First-principles data

## MeNCH2 adsorbed on α-cristobalite SiO2(101) with 4.9 single silanols per nm², adsorbed as the whole molecule, 0.61 per square nanometre
HSE06-D3//r²SCAN+rVV10 results
remark: the same calculation in r2SCAN+rVV10 missed its lab check
binding energy to the surface (negative if bound): -0.81 eV